First-principles data

| Formula | Space group | Case | Method | Sn Mössbauer isomer shift with respect to CaSnO3 or SnO2 [mm/s] | QS(Sn) [mm/s] | Principal EFG component Vzz at the Sn site [×10²¹ V/m²] | Sn-site field-gradient asymmetry parameter |
|---|---|---|---|---|---|---|---|
| Na2SnH2F8 | C2/m | 119Sn Mössbauer effect | DFT (r2SCAN) | -0.28 | -0.58 | 7.02 | 0.09 |